First-principles data

Within PBEsol at r2SCAN's lattice, a N$_{\mathrm{i}}$ center in cubic indium(III) oxide (q = +2, point group C1) is found to have an average N–O bond length over 2 bonds to the defect N of 1.344 angstrom.
A Sn$_{\mathrm{Hf}}$-N$_{\mathrm{i}}$ pair in monoclinic hafnia (q = +2, point group C1) was studied in RPBE at r2SCAN's lattice, where its average N–O bond length over 2 bonds to the defect N equals 1.378 angstrom.